Computed values

| Formula | Space group | System | Functional | Remark | Formation energy [eV] |
|---|---|---|---|---|---|
| magnesium iron chromium oxide (MgFeCr<sub>4</sub>O<sub>8</sub>) | No. 44 | neutral chromium-site vacancy (site 1 of 2), 28-atom cell, from the pure elements | DFT (PBEsol) | - | 2.31 |
| barium rhodium oxide (Ba<sub>3</sub>Rh<sub>2</sub>O<sub>7</sub>) | No. 139 | neutral barium-site vacancy (12-fold site), 24-atom cell, from the pure elements | rMS-RPBEl | doubtful: it includes the strain energy of another functional's geometry | 6.67 |
| cadmium titanium oxide (CdTiO<sub>3</sub>) | No. 26 | neutral oxygen-site vacancy (site 3 of 4), 40-atom cell, from the pure elements | r²SCAN+D3(BJ)-ATM | - | 4.91 |
| RhCoZnAl intermetallic | No. 216 | neutral antisite zinc on the cobalt sublattice, 32-atom cell, from the pure elements | r2SCAN meta-GGA | - | -0.02 |
| Ta2NbW5 | Pmm2 | neutral W-on-Nb antisite, 32-atom cell, from the pure elements | PET-MAD-S 1.6 (machine-learned potential) | - | 0.14 |
| InAl<sub>2</sub>AsSb<sub>2</sub> | No. 1 | neutral oxygen interstitial, 48-atom cell, from the pure elements | HSE06 hybrid DFT | doubtful: it includes the strain energy of another functional's geometry | -1.27 |
| MnSnS4 | - | neutral Sn vacancy in a sheet, 36-atom cell, from the pure elements | r2SCAN meta-GGA | - | 3.02 |
| B<sub>2</sub>S<sub>2</sub>O<sub>9</sub> | - | neutral boron-site vacancy in a sheet, 52-atom cell, from the pure elements | HSE06 hybrid DFT | doubtful: it includes the strain energy of another functional's geometry | 11.68 |
| YNb<sub>2</sub>Ru<sub>3</sub> intermetallic | No. 123 | neutral antisite ruthenium on the niobium sublattice, 24-atom cell, from the pure elements | MACE-MPA-0 (machine-learned potential) | - | 1.56 |
| ordered In<sub>0.5</sub>Al<sub>0.5</sub>P | No. 25 | neutral phosphorus-site vacancy (site 5 of 6), 24-atom cell, from the pure elements | MACE-MPA-0 (machine-learned potential) | doubtful | 2.59 |
| Nb<sub>6</sub>Mo<sub>5</sub>Co intermetallic | No. 12 | neutral antisite cobalt on the niobium sublattice (next to 1 Co and 7 Mo), 24-atom cell, from the pure elements | r2SCAN meta-GGA | - | 1.09 |
| ordered Hf<sub>0.5</sub>Ti<sub>4.5</sub>Ge<sub>3</sub> | No. 149 | neutral antisite hafnium on the titanium sublattice (site 1 of 4), 32-atom cell, from the pure elements | optB86b-vdW | doubtful: it includes the strain energy of another functional's geometry | -0.11 |
| magnesium cadmium zinc selenide (Mg<sub>3</sub>Cd<sub>2</sub>ZnSe<sub>6</sub>) | No. 156 | neutral magnesium-site vacancy (site 1 of 3), 48-atom cell, from the pure elements | SevenNet-0 (machine-learned potential) | - | 3.94 |
| In2Ga3P4As | Cm | neutral P vacancy (next to 2 Ga and 2 In), 30-atom cell, from the pure elements | DFT-LDA | doubtful: it includes the strain energy of another functional's geometry | 3.02 |
| BaZrIr intermetallic | No. 129 | neutral barium-site vacancy, 24-atom cell, from the pure elements | DFT (PBEsol) | - | 1.63 |
| ZrAgZn2 | P4/mmm | neutral Zr-on-Ag antisite, 32-atom cell, from the pure elements | r²SCAN+D3(BJ)-ATM | - | 0.08 |